Crystal; Space group; Functional; Refractive index in the long-wavelength limit; High-frequency relative permittivity; n(589 nm); Birefringence in the long-wavelength limit; Optical anisotropy Δn (589 nm); Vd
C14H11O4Rb; C2/c; r2SCAN+rVV10 shifted to the HSE06 gap; 1.75; 3.07; 1.80; 0.335; 0.376; 23